Simulation summary

Cd3SSe2 in P3m1; SevenNet-0 (machine-learned potential); heat of formation: -0.6 eV atom⁻¹
antifluorite K2O in Fm-3m; HSE06@PBE; calculated energy gap: 3.3 eV
layered hexagonal ScN, initial structure: wurtzite; DFT (PBE); G_VRH: 69.80 GPa; Young's modulus (Voigt–Reuss–Hill average): 182.9 GPa; elastic modulus C11: 215.9 GPa; elastic modulus C12: 159.7 GPa; elastic modulus C13: 89.14 GPa
cubic Laves phase Cu2Mg, at p = 15 GPa; DFT (r2SCAN); N(E) within ~0.2 eV of E_F: 0.393 states/eV per atom